compound	system	theory	remark	desorption energy [eV]
H-covered 4H-SiC(0001) with bilayer steps	reaction H* → H(g) (desorption of a radical) at a surface C atom at a step's edge, 2.62 nm² cell	r2SCAN+rVV10	not checked against measurements	4.42
otherwise clean GaAs(111)A-2×2	reaction H* → H(g) (desorption of a radical) at a surface Ga atom, a neighbouring As bears nothing, 1.66 nm² cell	rev-vdW-DF2//r2SCAN+rVV10	not checked against measurements	1.95